Computed values

Crystal  System  Method  Remark  log10 of the uptake rate ratio of Cu(111) to SiOCH at 250 °C  log10 of the uptake rate ratio of Cu(111) to SiOCH at 350 °C
bare Cu(111) versus methylated amorphous SiO2 (a model of SiOCH), with 2.8 Si-CH3 and 1.4 OH per nm²  initial uptake of (2,4-dimethylpentadienyl)(ethylcyclopentadienyl)ruthenium with no inhibitor, precursor at 10 Pa  transition-state theory on optB88-vdW//r2SCAN+rVV10 (no better than guessing on published processes)  r2SCAN+rVV10 missed its lab check on sticking probabilities; first steps on ideal surfaces, not a film's selectivity; one patch of a glass that a learned potential made; the slab may have a lower form; this approach missed its lab check on selectivity; uptake on Cu(111) may be too high; uptake on SiOCH may be too low  2.1  1.4